{"compound": "Ag5AuF6", "space_group": "C2/m", "method": "r2SCAN", "calculated energy band gap [eV]": 0.7}
{"compound": "BaInNbO5", "space_group": "C2/c", "method": "r2SCAN shifted to the HSE06 gap", "energy at which direct absorption first reaches 1 per micrometre [eV]": 4.54, "calculated absorption onset energy minus bandgap [eV]": 0.46, "energy at which direct absorption first reaches 10 per micrometre [eV]": 4.92, "optical absorption coefficient for vertical transitions at a wavelength of 589 nm [per μm]": 0.00, "photovoltaic efficiency limit of a 0.5 μm film from direct optical transitions [%]": 0.0}